{"formula": "monoclinic Rb3SiS3", "sg": "C2/m, #12", "xc": "DFT-HSE06", "highest vibration at Γ, without the longitudinal shift, in HSE06 [cm⁻¹]": 534, "scattering efficiency of the strongest Raman line between 150 and 450 cm⁻¹ in HSE06 [10⁻⁹ per cm and steradian]": 102.6, "scattering efficiency of all the Raman lines between 150 and 450 cm⁻¹, longitudinal ones aside, in HSE06 [10⁻⁹ per cm and steradian]": 217.7, "share of the strongest Raman line between 150 and 450 cm⁻¹ in the spectrum's area, in HSE06 [%]": 29, "strongest Raman line between 150 and 450 cm⁻¹ in HSE06 [cm⁻¹]": 335}
{"formula": "hexagonal LaMn2Ni3", "sg": "P6/mmm, #191", "xc": "DFT-r2SCAN", "shear modulus [GPa]": 56, "Young's modulus [GPa]": 144}
{"formula": "tetragonal CaHo2ZrN4", "sg": "I4/mmm, #139", "xc": "DFT-r2SCAN", "remark": "4f moments left out", "net moment [μB/atom]": 0.00}
{"formula": "NiMnIn2O6", "sg": "P21/c", "xc": "r2SCAN+U", "lowest optical vibration at Γ [cm⁻¹]": 83}
{"formula": "rhombohedral InSiS3", "sg": "R-3, #148", "case": "temperature: 300", "xc": "Boltzmann equation in PET-MAD, on a structure that the potential relaxed and DFT didn't", "mean lattice thermal conductivity at 300 K by the Boltzmann equation in a learned potential [W/(m K)]": 4.35, "mean lattice thermal conductivity with one isotope of each element at 300 K by the Boltzmann equation in a learned potential [W/(m K)]": 4.38, "mean width of the phonons, as a share of their frequency, at 300 K by the Boltzmann equation in a learned potential [%]": 1.94, "share of the lattice thermal conductivity that is tunnelling between modes at 300 K by the Boltzmann equation in a learned potential [%]": 3.55, "share of the heat-carrying phonons' scattering that is by four-phonon collisions at 300 K by the Boltzmann equation in a learned potential [%]": 4.5, "free path beyond which half of the heat is carried at 300 K by the Boltzmann equation in a learned potential [nm]": 65.9}
{"formula": "HfGeTe3", "sg": "Pnma", "case": "(103) surface", "xc": "DFT-r2SCAN", "surface energy [J/m2]": 0.06}
{"formula": "orthorhombic BaCdS2", "sg": "Pnma, #62", "xc": "G₀W₀@r2SCAN", "electrons' onset of fast impact ionisation by G0W0 [eV]": 8.49, "calculated band gap by G0W0, as the ionisation rates use it [eV]": 3.18, "lifetime of electrons 15 eV above the conduction bottom by G0W0 [fs]": 0.62}
{"formula": "inverse perovskite Sr3GeO", "sg": "Pnma, #62", "case": "wavelength: 589", "xc": "DFT-HSE06", "refractive index at 589 nm on HSE06's bands": 3.47, "birefringence at 589 nm on HSE06's bands": 0.067}
{"formula": "tetragonal Ti4Fe", "sg": "I4/m, #87", "case": "(210) face", "xc": "DFT-r2SCAN", "work function [eV]": 3.83}
{"formula": "tetragonal Ba2Tl", "sg": "I4/mmm, #139", "xc": "vdW-DF3-opt2", "volume [Å³/atom]": 45.0}
{"formula": "X2-scandium oxyorthosilicate", "xc": "PBE0", "net moment [μB/atom]": 0.00}
{"formula": "rhombohedral Ca3Sc4O9", "sg": "R32, #155", "xc": "DFT-r2SCAN", "density [g/cm³]": 3.57, "energy above competing phases [meV/atom]": 87, "cohesive energy [eV/atom]": 6.54}